Computed values

Formula, Space group, System, Theory, Remark, Result
ScIn2Al3N6, P31m, -, PET-OMat-S (machine-learned potential), -, cell volume per atom 13.0 Å³/atom
LaScTa2O8, I-4, -, DFT-PBE, -, electron band mass 3.14 m₀
Mg3Sn, -, "(0001)-oriented film, thickness ~13 Å, Cd replacing the outermost Mg atoms", DFT-PBEsol, -, work function φ 3.99 eV
Nb2Co2NiPtSi4, C222, -, DFT-PBEsol, -, density of states N(E) averaged over approximately EF ± 0.4 eV 0.610 states/eV per atom; spin polarisation in the vicinity of the Fermi level 1.28 %; highest spin magnetic moment among all atomic sites 0.212 μB; formation energy referenced to the I-4m2 phases of NbCoNiSi2 and NbCoPtSi2 -2.612 meV atom⁻¹
chalcopyrite ZnSiP2, I-42d, "(110) surface, 3.8 Å film", DFT (r2SCAN), -, E_vac − E_CBM 4.32 eV
InAl5N6, Cm, "neutral Al monovacancy (site 4 of 5), cell size N_atoms = 36", DFT-PBEsol, doubtful: the cell isn't fully relaxed, net spin magnetic moment per cell 2.885 μB; highest spin magnetic moment among all atomic sites 0.418 μB
Ca2CuO3, Immm, "(0 0 1) slab, film thickness 6.0 Å", MACE-MPA-0 (machine-learned potential), -, γ_surf 0.72 J/m^2
W3MoN4, Pmn21, -, rVV10, doubtful: it includes the strain energy of another functional's geometry, heat of formation -0.12 eV atom⁻¹
Ti3Sn3N8, P-6, "C substituting for N (next to 3 Ti), 6.25% C", HSEsol, -, calculated HOMO-LUMO energy gap ΔEHL 1.539 eV; net spin magnetic moment per cell 1 μB; highest spin magnetic moment among all atomic sites 0.316 μB
Al3P2As, Imm2, "(0 1 0) slab, film thickness 11.7 Å", PW91, -, calculated Eg (direct) 1.681 eV
Tl2O, -, "neutral O monovacancy in a sheet, cell size N_atoms = 36", r²SCAN+D3(BJ)-ATM, -, ionization potential 3.81 eV
TaNb3N4, Fmm2, "substitutional B impurity at the N site (next to 4 Nb and 2 Ta), 25% B substitution", DFT-PBE, -, density of states N(E) averaged over approximately EF ± 0.4 eV 0.508 states/eV per atom